DFT results

Crystal & Symmetry & Functional & Average volume per atom [A^3/atom] \\
\hline
ScAgCuZn & F-43m, #216 & hybrid DFT (HSE06) & 16 \\